[RPBE + transition-state theory with r2SCAN vibrations] ScSi [Cmcm], 0.2 at.% excess Sc (remark: the same calculation in r2SCAN missed its lab check on diffusion in compounds; a lower path may exist): Arrhenius activation energy at 300 °C of the net-transport (not tracer) diffusivity of Sc (along b) = 3.46 eV, log10 of the net-transport (not tracer) diffusivity of Sc in cm²/s at 100 °C (along b) = -48.8, log10 of the net-transport (not tracer) diffusivity of Sc in cm²/s at 300 °C (along b) = -32.4, log10 of the net-transport (not tracer) diffusivity of Sc in cm²/s at 400 °C (along b) = -27.9